1. arsenic adatom on a free-standing trigonal-prismatic (2H) WS₂ monolayer: HSE06 (remark: such sites, shapes and spins missed their lab check) μ_spin, net, at charge +1 2 Bohr magnetons, nearest-neighbor As–S distance in charge state +1 2.25 Å, out-of-plane height of As above the monolayer's outer atomic plane in the +1 charge state 2.20 Å, Q_B(As) at q = +1 0.54 e, μ_spin, net, at charge 0 3 Bohr magnetons, nearest-neighbor As–S distance in charge state 0 4.03 Å
2. HfSiO4 in I41/amd, Ge on Hf's site, net spin 1 μB at charge -1 and 0 μB at charge -2: r²SCAN (remark: one charge is never the lowest (negative U); such energies were too low in their lab check) vertical emission energy for radiative electron capture at charge state -1 1.40 eV, E_opt (vertical), electron photoionization to the conduction band from charge -2 4.01 eV, vertical luminescence energy for valence-band hole capture, initial defect charge -2 1.98 eV, E_opt (vertical), hole photoionization to the valence band from charge -1 4.59 eV
3. an extra Ni atom in amorphous MgAl2O4, charge +1, Fermi level at mid-gap, mean over cells' lowest sites: PBEsol on r²SCAN geometries (remark: not checked against measurements; a learned potential made the glass) dissolution energy relative to bulk Ni 1.90 eV, solution energy with a gas-phase Ni atom as reference -3.56 eV
4. hydroxylated monoclinic HfO₂(1̄11), with 2.3 terminal OH and 2.3 bridging OH per nm², reaction O-H* + AlHMe2 → O-AlMe2* + H2 (first ligand exchange), slab area 1.31 nm² per cell: r²SCAN+rVV10 calculated energy gap of the unreacted thin slab including surface states 4.84 eV, calculated final-state band gap E_g of the thin slab (with surface states, without any gas-phase product) 4.35 eV
5. sapphire (Al₂O₃), interstitial Fe atom, spin-polarized, total moment 1 μB at charge state -1 and 2 μB at charge state -2: DD-r²SCAN (remark: one charge is never the lowest (negative U); the spin is unsure; a lower electronic state was found; from an extrapolated curve; such values missed their lab check) Franck–Condon energy E_FC in final charge state -2, from the ground-state geometry of initial charge state -1 2.78 eV
6. initially bare GaN(10-10), after replacing 2 N by 3 O at 1.0 places per nm², reaction 2 N(surface) + 3 H2O(g) → 3 O(surface) + 2 NH3(g), 0.99 nm^2 surface supercell: HSE06//r²SCAN+rVV10 (remark: not checked against measurements) coverage-averaged reaction energy, 0 → this coverage -2.80 eV
7. amorphous In-Ga-Zn oxide (In:Ga:Zn = 1:1:4), O atom (bonded to 3 Zn; to 4 Zn without the defect; 3.34 Å from the defect) at an O vacancy with one H 3.4 Å away (charge -1; as H on metal; the missing O was bonded to 1 Ga and 2 Zn; the metals nearest to the vacant site are Zn at 1.6 Å, Zn at 1.7 Å, Zn at 2.1 Å, Zn at 2.2 Å and Zn at 3.3 Å): HSE06 on r²SCAN geometries (remark: such values missed their lab check; a learned potential made the glass; it may ionize in a larger cell; metals trap two of the electrons, and in HSE06 such forms are almost never as stable as charge +1; includes a lasting rearrangement of the glass) ¹⁷O C_Q 4.52 MHz
8. low-cristobalite SiO₂(101) with 4.9 single silanol groups per square nanometre, reaction O-Co(C5H5)* + H2S → O-Co(SH)* + CpH (co-reactant's ligand exchange; following O-H* + CoCp2 → O-Co(C5H5)* + CpH; the grafted Co is bonded to one O and one OH of the surface), periodic surface cell, 1.63 nm²: rev-vdW-DF2//r²SCAN+rVV10 (remark: r2SCAN+rVV10 missed its lab check on barriers; a higher saddle may lie on the way; a spin crossing wasn't calculated; its electronic state is in doubt; the reference surface isn't in its lowest form) E_TS − E(separated reactants) -0.56 eV